TaAsCl (R3m), 2D slab, number of layers: 1 by r2SCAN => density of states within about 0.2 eV of the Fermi energy 0.447 states/eV per atom